Simulation summary

When MgNb2O6 in C2/m is calculated with PBEsol, the ρ_calc is 4.583 g/cc, the nearest-neighbor distance averaged over all atoms is 1.873 Å, the a is 9.828 Å, the cell length b is 3.739 Å, the lattice parameter c is 6.682 Å and the β angle of the conventional unit cell is 115.4 degrees. When MgNb2O6 (magnocolumbite, Pbcn) is measured, the density is 4.99 g/cm³.